DFT results

crystal	system	method	atoms-in-molecules (AIM) charge of one hafnium atom 3.7 Å from the defect's center [e]
monoclinic HfO2	substitutional lithium on the hafnium site, net charge -1 e	r²SCAN	2.61